DFT (PBEsol) gives CoPd5 (P-6m2) (+1.6% (0001) biaxial strain) (remark: doubtful) a magneto-crystalline anisotropy energy per atom (positive values indicate an easy axis) of 0.093 meV atom⁻¹, a magnetocrystalline anisotropy energy density (positive for an easy axis) of 1.040 MJ/m³ and a local orbital moment on the most magnetic species of 0.114 Bohr magnetons.

DFT (PBEsol) gives AlCoNbRu (Pmmm) a magneto-crystalline anisotropy energy per atom (positive values indicate an easy axis) of 0.018 meV atom⁻¹, a magnetocrystalline anisotropy energy density (positive for an easy axis) of 0.217 MJ/m³, a local orbital moment on the most magnetic species of 0.028 Bohr magnetons, a VRH Poisson's ratio of 0.328, an isotropic aggregate VP of 6.242 km s⁻¹ and a transverse sound velocity vt of the polycrystalline aggregate of 3.161 km s⁻¹.

DFT (PBEsol) predicts that FeIn3Ir4 (P4/mmm) (+2.4% (001) biaxial strain) (remark: doubtful) has a magneto-crystalline anisotropy energy per atom (positive values indicate an easy axis) of 0.099 meV atom⁻¹ and a magnetocrystalline anisotropy energy density (positive for an easy axis) of 0.995 MJ/m³.

DFT-LDA predicts that Fe2NbTa4Ti (P4/mmm) (remark: doubtful) has a magneto-crystalline anisotropy energy per atom (positive values indicate an easy axis) of -0.018 meV atom⁻¹ and a magnetocrystalline anisotropy energy density (positive for an easy axis) of -0.183 MJ/m³.

DFT (PBEsol) predicts that CoFe4Zn5 (P4/mmm) (at the lattice parameters of Fe4CoAl5) (remark: doubtful) has a magneto-crystalline anisotropy energy per atom (positive values indicate an easy axis) of 0.030 meV atom⁻¹.

DFT (PBEsol) gives Fe2Pt7 (P-31m) ([0001] axis strained uniaxially by +1.5%) (remark: doubtful) a magneto-crystalline anisotropy energy per atom (positive values indicate an easy axis) of -0.479 meV atom⁻¹ and a magnetocrystalline anisotropy energy density (positive for an easy axis) of -5.290 MJ/m³.

DFT (PBEsol) gives CoPt2Cu3 (Pmmm) (+1% biaxial strain in the (001) plane) (remark: doubtful) a magneto-crystalline anisotropy energy per atom (positive values indicate an easy axis) of 0.023 meV atom⁻¹ and a magnetocrystalline anisotropy energy density (positive for an easy axis) of 0.288 MJ/m³.

DFT-LDA predicts that CoPd (P4/nmm) (remark: doubtful) has a magneto-crystalline anisotropy energy per atom (positive values indicate an easy axis) of -0.070 meV atom⁻¹ and a magnetocrystalline anisotropy energy density (positive for an easy axis) of -0.915 MJ/m³.

DFT-LDA predicts that BaMnSb (P4/nmm) (remark: not the ground state; doubtful) has a magneto-crystalline anisotropy energy per atom (positive values indicate an easy axis) of 0.031 meV atom⁻¹.

DFT (PBEsol) predicts that CoPt6Sn (P4/mmm) (+1% (001) biaxial strain) (remark: doubtful) has a magneto-crystalline anisotropy energy per atom (positive values indicate an easy axis) of -0.030 meV atom⁻¹ and a magnetocrystalline anisotropy energy density (positive for an easy axis) of -0.319 MJ/m³.

DFT (PBEsol) predicts that Fe3Ta2V (R-3m) (remark: doubtful) has a magneto-crystalline anisotropy energy per atom (positive values indicate an easy axis) of 0.195 meV atom⁻¹ and a magnetocrystalline anisotropy energy density (positive for an easy axis) of 2.424 MJ/m³.

DFT (PBEsol) gives Co2Pt (Cmcm) (-3.6% uniaxial strain along [100]) (remark: doubtful) a magneto-crystalline anisotropy energy per atom (positive values indicate an easy axis) of 0.483 meV atom⁻¹ and a magnetocrystalline anisotropy energy density (positive for an easy axis) of 6.475 MJ/m³.

DFT-LDA predicts that FeMn2Ni3 (P4/mmm) (remark: doubtful) has a magneto-crystalline anisotropy energy per atom (positive values indicate an easy axis) of 0.029 meV atom⁻¹, a magnetocrystalline anisotropy energy density (positive for an easy axis) of 0.456 MJ/m³ and a local orbital moment on the most magnetic species of 0.044 Bohr magnetons.

DFT (PBEsol) predicts that B2FeW2 (P4/mbm) (+1.5% strain along [001], no Poisson relaxation) (remark: doubtful) has a magneto-crystalline anisotropy energy per atom (positive values indicate an easy axis) of 0.105 meV atom⁻¹ and a magnetocrystalline anisotropy energy density (positive for an easy axis) of 1.607 MJ/m³.

DFT-LDA gives MnS2 (P63mc) (-3.6% (0001) biaxial strain) (remark: doubtful) a magneto-crystalline anisotropy energy per atom (positive values indicate an easy axis) of -0.104 meV atom⁻¹, a magnetocrystalline anisotropy energy density (positive for an easy axis) of -1.117 MJ/m³, a local orbital moment on the most magnetic species of 0.000 Bohr magnetons, a strain energy per atom of 12.94 meV atom⁻¹ and a ⟨σ∥⟩ (tension positive) of -4.002 GPa.

DFT (PBEsol) predicts that Ru2RhCo4Ni (P4/mmm) (remark: doubtful) has a magneto-crystalline anisotropy energy per atom (positive values indicate an easy axis) of -0.077 meV atom⁻¹ and a magnetocrystalline anisotropy energy density (positive for an easy axis) of -1.084 MJ/m³.